According to harmonic transition-state theory on optB88-vdW//rev-vdW-DF2, the reaction TiCpCl3* → TiCpCl2* + Cl* on Al-terminated Al3Ti(110) precovered with 2.9 CH3CH(CH2)CH3 per nm² (1.4 nm² of surface per periodic cell) (remark: the same calculation in rev-vdW-DF2 missed its lab check on clean surfaces' barriers; the layer rearranges into a higher form than its reference, and a lower one may exist; the search may have missed a lower arrangement of the layer; any barrier to entering the layer is left out; may be too fast, as any rise to the separated fragments isn't counted) has a decadic logarithm of the reactive sticking coefficient at 300 °C in the absence of blocking by the layer of -0.6.
At the rev-vdW-DF2 level, the reaction CH3C(CH)O* → CH3CO* + CH* on Pt(111) (remark: this method missed its lab check) shows an activation energy from the adsorbed reactant of 0.81 eV.